DFT results

HCOOH* dissociating to HCOO* + H* on Ru(0001) at 1.9 chd/nm² (1.59 nm² cell, chd: 1,3-cyclohexadiene) was studied in r²SCAN+rVV10//rev-vdW-DF2 (remark: the same calculation in rev-vdW-DF2 missed its lab check on clean surfaces' barriers; the clean surface's cell may differ in width), where its E_TS(covered) − E_TS(clean), both relative to the gas phase equals -0.01 eV.
Within RPBE//rev-vdW-DF2, the reaction Rh(acac)(cod)* → Rh(cyclo[CH2CH2CHCHCH2CHCHCH])(acac)* + H* on Rh(111) precovered with 23.5 B per nm² (1.57 nm² cell, acac: acetylacetonate, cod: 1,5-cyclooctadiene) (remark: the layer has a lower arrangement that the search missed; the surface itself rearranges; the search may have missed a lower arrangement of the layer; it binds differently on the clean surface) is found to have an E_TS(covered) − E_TS(clean), both relative to the gas phase of 0.25 eV.